First-principles data

With PBEsol, we obtain for orthorhombic Na$_4$TlI$_5$ [Immm] a S-wave velocity of the polycrystalline material of 1.362 km s⁻¹ and a Debye temperature from elastic wave velocities of 138.7 K.